Within r2SCAN, AgZn7Al4 (space group No. 164) is found to have a formation energy of 0.02 eV per atom.
AlCl4 (space group No. 2) was studied in r²SCAN+rVV10, where its formation energy equals -1.47 eV per atom.
Ra2InRuO6 (space group No. 225) was studied in r2SCAN, where its formation energy equals -2.13 eV per atom.
Within r2SCAN, TaNb3Ga2B2 (space group P3m1) is found to have a formation energy of -0.54 eV per atom.